DFT results

| formula | symmetry | theory | result |
|---|---|---|---|
| Fr₂NaAmF₆ | Fm3̄m | r²SCAN shifted to the HSE06 gap | absorption threshold for vertical transitions at α = 10 μm⁻¹ 7.70 eV; absorption coefficient at 589 nm from direct transitions 0.00 per μm; ideal PCE at 0.5 μm absorber thickness (direct transitions only) 0.2 % |
| Cs₂CuScBr₆ | Fm3̄m | r²SCAN+rVV10 shifted to the HSE06 gap | absorption threshold for vertical transitions at α = 10 μm⁻¹ 3.70 eV; absorption coefficient at 589 nm from direct transitions 0.00 per μm; ideal PCE at 0.5 μm absorber thickness (direct transitions only) 0.8 % |
| Ba₃Ti₂₀O₄₀ | C2/m | r²SCAN+U shifted to the HSE06 gap | absorption threshold for vertical transitions at α = 10 μm⁻¹ 1.44 eV; ideal PCE at 0.5 μm absorber thickness (direct transitions only) 31.4 % |
| Cs₂SrPbCl₆ | Fm3̄m | r²SCAN+rVV10 shifted to the HSE06 gap | absorption threshold for vertical transitions at α = 10 μm⁻¹ 5.52 eV; absorption coefficient at 589 nm from direct transitions 0.00 per μm; ideal PCE at 0.5 μm absorber thickness (direct transitions only) 0.0 % |